Calculated properties

Q: What does DFT-r2SCAN give for RhZn2 (I41/amd)?
A: The mean net atomic charge of Rh from Bader analysis is -0.59 e and the mean net atomic charge of Zn from Bader analysis is 0.29 e.

Q: What does DFT-r2SCAN give for AlGa$_{2}$Y$_{2}$ (P4/mbm)?
A: The mean net atomic charge of Y from Bader analysis is 1.54 e, the mean net atomic charge of Ga from Bader analysis is -1.56 e and the mean net atomic charge of Al from Bader analysis is 0.05 e.

Q: What does DFT-r2SCAN give for Be$_{4}$Pt$_{5}$Zn (P4/mmm)?
A: The mean net atomic charge of Pt from Bader analysis is -1.44 e, the mean net atomic charge of Be from Bader analysis is 1.64 e and the mean net atomic charge of Zn from Bader analysis is 0.63 e.

Q: What does DFT-r2SCAN give for Ti3MoAu (Cmcm)?
A: The mean net atomic charge of Ti from Bader analysis is 0.95 e, the mean net atomic charge of Mo from Bader analysis is -0.93 e and the mean net atomic charge of Au from Bader analysis is -1.93 e.

Q: What does r2SCAN+U give for Cs$_{2}$NiO$_{12}$U$_{3}$ (R$\bar{3}$m)?
A: The mean net atomic charge of Cs from Bader analysis is 0.91 e, the mean net atomic charge of Ni from Bader analysis is 1.64 e, the mean net atomic charge of U from Bader analysis is 3.04 e and the mean net atomic charge of O from Bader analysis is -1.05 e.

Task: estimate the DFT-r2SCAN result for SrLaNi2Sn4 (Amm2).
Answer: mean net atomic charge of Sr from Bader analysis 1.37 e, mean net atomic charge of La from Bader analysis 1.49 e, mean net atomic charge of Ni from Bader analysis -0.63 e and mean net atomic charge of Sn from Bader analysis -0.40 e

Q: What does r2SCAN+rVV10 give for PbS$_{6}$Sn$_{3}$ (P2$_{1}$/m)?
A: The mean net atomic charge of Pb from Bader analysis is 1.07 e, the mean net atomic charge of Sn from Bader analysis is 1.47 e and the mean net atomic charge of S from Bader analysis is -0.91 e.

Task: estimate the DFT-r2SCAN result for AgF$_{6}$InMg (P4$_{2}$nm).
Answer: mean net atomic charge of Ag from Bader analysis 0.80 e, mean net atomic charge of Mg from Bader analysis 1.80 e, mean net atomic charge of In from Bader analysis 2.21 e and mean net atomic charge of F from Bader analysis -0.80 e